First-principles data

Compound & System & Functional & Remark & N 1s binding energy (referenced to the Fermi level, calibrated to one measured line) [eV] & XPS chemical shift of N 1s from the substrate component [eV] \\
\hline
TiN(111), with a full layer of NH in the places of the next N & surface N atom (bonded to 3 Ti, and to Ti of the adsorbate; level with the adsorbate-free surface's top heavy atom) beside the adsorbed product of the step N-H* + TiI4 → N-TiI3* + HI, coverage 1.08 per nm² & RPBE ΔSCF on r2SCAN+rVV10 geometries & its lab check passed, but had no case like this; an idealized termination; the product may have lower forms & 396.15 & -1.06 \\